BaHgNpBr6 [P312]
functional: r²SCAN+rVV10
electron DOS effective mass: 8.4 m0
CB effective density of states at 300 K: 6.1e+20 cm^-3
separation between the lowest conduction band and the next one of the same spin: 0.00 eV
absolute energy difference between the majority- and minority-spin conduction band edges: 0.68 eV
m_h: 1.5 m0
hole density-of-states effective mass: 0.89 m0

intermetallic La3Ir3Ga [Cmcm, orthorhombic]
functional: r2SCAN meta-GGA
lightness in the CIE L*a*b* color space: 75
CIELAB a*: 1
b* coordinate in CIELAB colour space: 0.00
C*: 1

vanadium nickel phosphide (V3Ni4P4) [Pm, monoclinic]
functional: r2SCAN meta-GGA
normalized volume derivative of the magnetic moment, (V/M)(dM/dV): 2.72
hydrostatic bulk modulus: 181 GPa

thallium iron oxide (TlFeO3) [Pnma, orthorhombic]
functional: r²SCAN+U
incompressibility: 182 GPa

intermetallic Ti4Nb4Rh [I4/mmm, tetragonal]
functional: r2SCAN meta-GGA
electric field gradient V_zz at Ti: 0.62 ×10²¹ V/m²
η of the EFG at Ti: 0.33
Ti quadrupolar coupling magnitude: 3.71 MHz
maximum titanium nuclear quadrupole resonance (NQR) frequency: 0.786 MHz
electric field gradient V_zz at Nb: -2.21 ×10²¹ V/m²
η of the EFG at Nb: 0.23

barium chromium chloride (Ba2CrCl6) [P21/c, monoclinic]
functional: r²SCAN+U+rVV10
conduction-band effective mass: 22.00 m0

intermetallic ScAg2In4 [P4/mmm, tetragonal]
functional: r2SCAN meta-GGA
shear modulus μ: 30.3 GPa
Young's modulus: 79.6 GPa
ν: 0.31
ρ_calc: 7.74 g/cm3
hydrostatic bulk modulus: 70.4 GPa
elastic anisotropy (universal index): 0.48

UCm2N4 [Pbam, orthorhombic]
functional: r2SCAN meta-GGA
absolute local spin moment on curium including SOC: 6.14 μB

Sc2Mg2Cu2AuZn [P-4m2]
functional: r2SCAN meta-GGA
real part ε_1 of the complex permittivity for 633 nm light: -6.0
imaginary dielectric function ε_2(633 nm): 7.4

intermetallic TiFe4Ga [F-43m, cubic]
functional: r2SCAN meta-GGA
magnetic moment per atom: 1.20 Bohr magnetons per atom

C3H3N3O2 [P21/c, monoclinic]
functional: r²SCAN+rVV10
hole effective mass m_h* at 9° from [100]: 2.4 m0
b-axis hole mass m_h,b: 4.4 m0
hole effective mass at 9 degrees from the direction perpendicular to the ab plane: 4.6 m0

intermetallic Mg2Cu3Au4 [C2/m, monoclinic]
functional: r2SCAN meta-GGA
lightness in the CIE L*a*b* color space: 86
CIELAB a*: 7
b* coordinate in CIELAB colour space: 13
C*: 15